Computed values

Formula & Space group & System & Theory & Calculated smallest direct gap [eV] & experimental value \\
\hline
In₂Ga₂BAs₅(010) surface & No. 8 & 7.9 Å thin film & HSE06 & 1.410 & - \\
InAl3P2Sb2 & P3m1 & (11-20) surface, 8.3 Å film & HISS+SOC & 2.042 & - \\
orthorhombic CsAgCl₂(001) surface & - & 8.3 Å thin film & r²SCAN & 3.291 & - \\
lithium ozonide (LiO₃) & No. 44 & (100) face, 5.4 Å thin film & LDA & 1.104 & - \\
common salt (NaCl) & - & (001) face, 14.0 Å thin film & MS2 & 5.758 & bulk NaCl (NaCl structure, Fm-3m): band gap = 8.5 eV (approximate value) \\
titanium tungsten oxide TiWO₅ & No. 8 & (010) face, 5.7 Å thin film & HSE06 & 3.758 & - \\
InSbO3 & R3m & (11-20) surface, 8.9 Å film & PBEsol & 2.885 & - \\
PbFCl-type BaFI & - & - & LAK & 4.421 & - \\
RbK3Na2As2 & P3m1 & (11-20) surface, 5.3 Å film & r2SCAN+rVV10 & 0.302 & - \\
K₆O₂Se(112̄0) surface & No. 162 & 3.4 Å thin film & PBEsol & 1.030 & - \\
strontium hydride fluoride (SrHF) & No. 129 & (101) face, 13.3 Å thin film & PBEsol & 2.900 & - \\
indium tin sulfide In₂SnS & No. 122 & (110) face, 4.4 Å thin film & HSE03+SOC & 1.720 & - \\